First-principles data

* Ta₃V(PO₄)₆ (P1): r²SCAN+U elastic stiffness constant C24 8.0 GPa, elastic stiffness constant C25 -2.7 GPa, elastic stiffness constant C26 -1.2 GPa, elastic stiffness constant C34 -0.3 GPa, elastic stiffness constant C35 -0.9 GPa, elastic stiffness constant C36 0.5 GPa
* SrFe₂(SeO₃)₄ (P2/m): r²SCAN+U elastic stiffness constant C46 -2.4 GPa
* AgAl5Te8 (F-43m): r²SCAN+rVV10 elastic stiffness constant C11 66.8 GPa, elastic stiffness constant C12 50.6 GPa, elastic stiffness constant C44 34.5 GPa
* VCr2Ga (Ama2): r²SCAN elastic stiffness constant C44 73.1 GPa, elastic stiffness constant C55 70.6 GPa, elastic stiffness constant C66 90.3 GPa
* LaCo₂In₅ (Immm): r²SCAN elastic stiffness constant C11 115 GPa, elastic stiffness constant C12 50.3 GPa, elastic stiffness constant C13 38.3 GPa, elastic stiffness constant C22 114 GPa, elastic stiffness constant C23 56.1 GPa, elastic stiffness constant C33 102 GPa
* M′-SmTaO₄: r²SCAN elastic stiffness constant C46 -8.5 GPa
* Sr₂ZnAs₂ (Ibam): r²SCAN+rVV10 elastic stiffness constant C11 84.1 GPa, elastic stiffness constant C12 36.4 GPa, elastic stiffness constant C13 32.1 GPa, elastic stiffness constant C22 98.0 GPa, elastic stiffness constant C23 23.4 GPa, elastic stiffness constant C33 91.6 GPa
* Zr₁₁VO₂₄ (Pmm2): r²SCAN+U elastic stiffness constant C11 352 GPa, elastic stiffness constant C12 232 GPa, elastic stiffness constant C13 80.4 GPa, elastic stiffness constant C22 362 GPa, elastic stiffness constant C23 85.6 GPa, elastic stiffness constant C33 280 GPa